Computed values

optB88-vdW//r2SCAN+rVV10 predicts that the reaction [C2H3O2]* + Hf(MeCp)2Me(OMe) → Me* + [C2H3O2]Hf(MeCp)2(OMe) (Hf(MeCp)2Me(OMe) = methoxo(methyl)bis(methylcyclopentadienyl)hafnium) at a full inhibitor layer of acetic acid (bound by AcOH + OH* → C2H3O2* + H2O; 3.4 per nm²), less one molecule per cell, on amorphous SiO2 with 4.1 OH per nm² (1.45 nm² cell) (remark: not checked against measurements; an unconfirmed saddle; one patch of a glass that a learned potential made; the slab has a lower form) has a transition-state energy (relative to the separated reactants) of 0.79 eV and an activation barrier (from the adsorbed state) of 2.13 eV.